{"compound": "niobium tungsten selenide (NbW₃Se₈)", "space_group": "Pmm2", "method": "r2SCAN", "remark": "doubtful: it includes the strain energy of another functional's geometry", "enthalpy of formation [eV atom⁻¹]": -0.68}
{"compound": "gold oxide (AuO₂)", "space_group": "Cmcm", "system": "(001) biaxial strain, ε = -1.5%", "method": "LDA", "remark": "doubtful: it relaxed to a cell whose proportions differ from the given one's by over 8%", "volume [A^3/atom]": 11.3}
{"compound": "K2BaSnO4", "space_group": "C2/m", "system": "+3.6% biaxial strain in the (100) plane", "method": "HSE06@PBE", "calculated band gap Eg [eV]": 3.04}
{"compound": "vanadium platinum telluride (VPtTe₄)", "space_group": "P2/m", "method": "PBE+D3(BJ)", "density of states N(E) averaged over approximately EF ± 0.2 eV [states/eV per atom]": 0.581, "electron spin polarization in an energy window around EF [%]": 45.73, "maximum local spin moment [μB]": 1.543}